DFT results

At the rVV10 level, a sheet of TaSn2SSe5 (space group Cm) (2 layers) shows a density of states within about 0.2 eV of the Fermi level of 0.221 states/eV per atom. At the MS-PBEl level, a (100) slab of potassium monophosphide (space group P2_12_12_1) (15.0 Å film) (remark: doubtful: it includes the strain energy of another functional's geometry) shows a surface energy of 0.35 J/m². At the N12 level, a (010) slab of orthorhombic NiMnGe (3.6 Å film) shows a work function of 4.08 eV. According to DFT-r2SCAN, NiCo4 (space group Immm) has a density of states within about 0.2 eV of the Fermi level of 0.865 states/eV per atom, a spin polarisation near the Fermi level of -69.96 % and a largest spin moment on one atom of 1.893 μB.